DFT results

formula; system; theory; remark; result
the reaction Rh(acac)2* → Rh(acac)* + acac* on Al/Rh-terminated RhAl(110); acac: acetylacetonate; harmonic transition-state theory on rev-vdW-DF2; "this method missed its lab check on barriers; the barrier may be too low, as DFT didn't follow the whole path; the barrier may be far too high, as the path may not begin at the reactant's lowest pose"; "lg(k_fwd/s⁻¹) at 200 °C 4.7; lg(k_fwd/s⁻¹) at 300 °C 6.6; lg(k_fwd/s⁻¹) at 400 °C 8.0; log₁₀(k_−1/s⁻¹), reverse step, per site with θ = 1 for each reacting adsorbate, T = 300 °C 1.7"
elementary step CH3CH2OH* ⟶ CH3CHOH* + H* on a Ru(0001) surface precovered with hexafluoroacetylacetonate at 1.3 nm⁻²; 1.59 nm² cell, hfac: hexafluoroacetylacetonate; harmonic transition-state theory on optB88-vdW//rev-vdW-DF2; the same calculation in rev-vdW-DF2 missed its lab check on clean surfaces' barriers; "lg(k_fwd/s⁻¹) at 200 °C 3.2; lg(k_fwd/s⁻¹) at 300 °C 4.8; lg(k_fwd/s⁻¹) at 400 °C 6.0; log₁₀(k_−1/s⁻¹), reverse step, per site with θ = 1 for each reacting adsorbate, T = 300 °C 6.0"
decomposition of adsorbed MoO(C6H6) to adsorbed MoO and adsorbed C6H6 on the Mo(110) surface; -; harmonic transition-state theory on optB88-vdW//rev-vdW-DF2; "the same calculation in rev-vdW-DF2 missed its lab check on barriers; an adsorbate's ring lies on the surface, and has nearly left its metal; the saddle has no imaginary mode on a rigid slab"; "lg(k_fwd/s⁻¹) at 200 °C 6.6; lg(k_fwd/s⁻¹) at 300 °C 7.7; lg(k_fwd/s⁻¹) at 400 °C 8.4"
reaction Rh(EtCp)(cod)* → Rh(cod)* + (EtCp)* on Rh(211) precovered with 7.3 CO per nm²; 1.78 nm² cell, cod: 1,5-cyclooctadiene; harmonic transition-state theory on RPBE//rev-vdW-DF2; "may be too fast, as any rise to the separated fragments isn't counted; the reactant is unbound in this method, so this means little"; "lg(k_fwd/s⁻¹) at 200 °C 5.2; lg(k_fwd/s⁻¹) at 300 °C 6.5; lg(k_fwd/s⁻¹) at 400 °C 7.5"
Zn(C2H5)2* → Zn(C2H5)* + C2H5* on Ir(111) with 4.8 C2H5/nm² preadsorbed; supercell area of 1.03 nm²; harmonic transition-state theory on optB88-vdW//rev-vdW-DF2; "the same calculation in rev-vdW-DF2 missed its lab check on clean surfaces' barriers; it may split as it lands; may be too fast, as any rise to the separated fragments isn't counted"; "lg(k_fwd/s⁻¹) at 200 °C 11.4; lg(k_fwd/s⁻¹) at 300 °C 11.6; lg(k_fwd/s⁻¹) at 400 °C 11.7"
AlI2* → AlI* + I* step on the (001) face of Al/Cu-terminated η2-CuAl, indexed with b < c < a; -; harmonic transition-state theory on optB88-vdW//rev-vdW-DF2; the same calculation in rev-vdW-DF2 missed its lab check on barriers; "lg(k_fwd/s⁻¹) at 200 °C 12.0; lg(k_fwd/s⁻¹) at 300 °C 12.1; lg(k_fwd/s⁻¹) at 400 °C 12.2; log₁₀(k_−1/s⁻¹), reverse step, per site with θ = 1 for each reacting adsorbate, T = 300 °C 10.3"
SiHCl3* → SiCl3* + H* on Mo-precovered, Si-terminated tetragonal MoSi2(112) (19.4 Mo/nm²); supercell area of 1.24 nm²; harmonic transition-state theory on optB88-vdW//rev-vdW-DF2; "the same calculation in rev-vdW-DF2 missed its lab check on clean surfaces' barriers; an adsorbed state may be short-lived; it may split as it lands; the path may rise further; only an estimate, as no saddle converged; may be too fast, as any rise to the separated fragments isn't counted; further bonds break past the saddle"; "lg(k_fwd/s⁻¹) at 200 °C 8.9; lg(k_fwd/s⁻¹) at 300 °C 9.5; lg(k_fwd/s⁻¹) at 400 °C 9.9"
Hf(NH3)Br3* → HfBr3* + NH3* on Hf/N-terminated HfN(100); -; harmonic transition-state theory on optB88-vdW//rev-vdW-DF2; the same calculation in rev-vdW-DF2 missed its lab check on barriers; "lg(k_fwd/s⁻¹) at 200 °C 5.3; lg(k_fwd/s⁻¹) at 300 °C 6.7; lg(k_fwd/s⁻¹) at 400 °C 7.6"
CH2CHCH2(ads) → CH2CHCH(ads) + H(ads) on NiSi(010) (Ni/Si termination, b < a < c); -; harmonic transition-state theory on r2SCAN+rVV10//rev-vdW-DF2; the same calculation in rev-vdW-DF2 missed its lab check on barriers; "lg(k_fwd/s⁻¹) at 200 °C 5.9; lg(k_fwd/s⁻¹) at 300 °C 7.2; lg(k_fwd/s⁻¹) at 400 °C 8.0; log₁₀(k_−1/s⁻¹), reverse step, per site with θ = 1 for each reacting adsorbate, T = 300 °C 6.8"